Calculated properties

Compound  Symmetry  Case  Functional  Remark  Result
otherwise clean Si(001)-2×1 with in-plane strain ε∥ = +3.0%  -  reaction SiH2Cl* → SiHCl* + H* (decomposition of an adsorbed fragment; the group's H moves to a surface Si atom that is three or more bonds from its site, and its Si atom bonds to a surface Si atom that is two bonds from its site) at the two atoms of one dimer (Si-SiH2Cl and Si-Cl), surface cell area 2.51 nm²  RPBE//r²SCAN+rVV10  not checked against measurements; a bare dimer is flat rather than buckled in some state; on this stretched face a flat dimer may be lower  reaction energy ΔE -0.75 eV; reaction energy to the product, at the best site found -0.58 eV
ZrSi2-type LuGe2  -  crystal structure from r2SCAN, cell edges c, a, b in order of increasing length  r²SCAN + Boltzmann transport with a constant mean free path  this method missed its lab check; so anisotropic that a polycrystal's value can lie far from the mean  ordinary Hall coefficient R_0 at 295 K in a weak field parallel to a (negative for electron-like carriers) 2.43 ×10⁻¹⁰ m³/C; ordinary Hall coefficient for B ∥ b and ω_cτ ≪ 1 at 295 K (R_H < 0 for electrons) 1.15 ×10⁻¹⁰ m³/C; ordinary weak-field Hall coefficient at 295 K with the field along the c axis (negative for electron-like carriers) 5.23 ×10⁻¹⁰ m³/C; orientationally averaged weak-field ordinary Hall coefficient at 295 K 2.94 ×10⁻¹⁰ m³/C
tetragonal P42/nmc Hf0.5Zr0.5O2 with La substituting 6.25% of the cation sites and charge-compensating vacancies on 1.56% of the O sites  -  epitaxial constraint: polar phase (001), biaxial strain -3%, orientation of lowest energy for this phase, 1 SQS, Hf15Zr15La2O63  DFT-PBEsol  not checked against measurements; the tetragonal cell is distorted, and is tetragonal only on average  ε_∞ (mean) 5.31
CH3NC(CH2)NCH2* → CH3NCCH2* + CH2N* on Si-terminated NiSi2(111)  -  -  rev-vdW-DF2  not checked against measurements  ΔE_rxn (species adsorbed separately) 0.39 eV
InGaZnO4 in a low-density amorphous state at 5.53 g/cm³  -  O atom (neighbours Ga at 1.91 Å (which has 4 O), Zn at 1.99 Å (4 O), Zn at 1.99 Å (4 O), Zn at 2.07 Å (4 O); 2.94 Å from the defect) at an O vacancy (charge +1; the missing O was bonded to 1 In, 1 Ga and 1 Zn; nearest metals Ga at 1.7 Å, Zn at 1.9 Å, In at 2.3 Å, Ga at 2.8 Å and Ga at 3.3 Å)  DFT-r2SCAN  not checked against measurements; a learned potential made the glass; this form is never the stable one in HSE06  isotropic hyperfine interaction constant of the ¹⁷O nucleus -40.4 MHz; smallest-magnitude principal value of the ¹⁷O hyperfine tensor -29.6 MHz; principal value of A(¹⁷O) with the second-largest magnitude -29.6 MHz; ¹⁷O hyperfine tensor eigenvalue of greatest magnitude -62.0 MHz
gas-phase dissociative ionization e⁻ + RuMe2 → RuMe + CH3⁺ + 2 e⁻  -  -  ωB97M-V//ωB97X-D3(BJ)  not checked against measurements  thermodynamic energy threshold E_thr at 0 K 12.04 eV
monoclinic HfO2  P21/c  Br on O's site, on the O site with 3 Hf neighbours at a mean 2.08 Å, net spin 0 μB at charge +1 and 1 μB at charge 0  DD-r²SCAN + one-dimensional multiphonon theory with HSE06 coupling  from an extrapolated curve; near or past the s-wave limit, so it only shows fast capture; such values missed their lab check badly, and real capture can be far faster  σ_n (direct multiphonon, 300 K, q = +1) 1.7e-12 cm²
amorphous indium gallium zinc oxide with an atomic ratio of In:Ga:Zn = 5:1:3  -  O atom (bonded to 3 In and 1 Zn; 3.32 Å from the defect) at an O vacancy holding one H (charge -1; as H on metal; the missing O was bonded to 2 In, 1 Ga and 1 Zn; nearest metals In at 1.8 Å, In at 1.9 Å, In at 2.7 Å, In at 3.3 Å and Ga at 3.6 Å)  DFT-r2SCAN  such values missed their lab check; a learned potential made the glass; it may ionize in a larger cell; metals trap two of the electrons, and in HSE06 such forms are almost never as stable as charge +1  C_Q(¹⁷O) -1.91 MHz; EFG asymmetry parameter η 0.13
gas-phase dissociative electron attachment e⁻ + ZnH(iPr) → Zn(iPr)⁻ + H  -  -  B2GP-PLYP-D3(BJ)//ωB97X-D3(BJ)  not checked against measurements  thermodynamic energy threshold E_thr at 0 K 2.39 eV
capture of a free electron by vapor-phase AlH3(C2H4) with dissociation to AlH3⁻ + C2H4  -  -  CCSD(T)//ωB97X-D3(BJ)  not checked against measurements  thermodynamic energy threshold E_thr at 0 K 0.02 eV
amorphous In-Ga-Zn oxide (In:Ga:Zn = 1:1:2)  -  O atom (bonded to 1 In, 1 Ga and 2 Zn; 3.07 Å from the defect) at interstitial H (charge -1; as a hydroxyl; nearest metals Ga at 2.5 Å, In at 2.7 Å, Ga at 2.8 Å, In at 3.0 Å and Zn at 3.1 Å)  DFT-r2SCAN  not checked against measurements; a learned potential made the glass; the structure isn't a minimum in HSE06; metals trap two of the electrons, and in HSE06 such forms are almost never as stable as charge +1; includes a lasting rearrangement of the glass; without the cell's charged background, about 0.2 eV higher per unit of positive charge; with the core hole its sign may differ  initial-state O 1s core-level binding energy shift relative to the O average in the defect-free film -0.03 eV; change in the atom's initial-state O 1s binding energy on introducing the defect 0.04 eV
an O vacancy near the interface of amorphous SiO2 on monolayer MoS2  -  2.5 Å into the amorphous SiO2 from interface 1, total charge 0, reaction: Si-Si + H2O → Si-OH + H-Si  r²SCAN+rVV10 + transition-state theory with a kT/h prefactor  one path at one site in one model; the reactants have a lower arrangement; not checked against measurements  common logarithm of the forward rate coefficient in s⁻¹, with zero-point correction, at 125 °C 1.5; common logarithm of the forward rate coefficient in s⁻¹, with zero-point correction, at 400 °C 6.4